Calculated properties

PET-OMat-S (machine-learned potential) run on B3AlP2As2 in R3m finished: average volume per atom = 14.7 Å^3/atom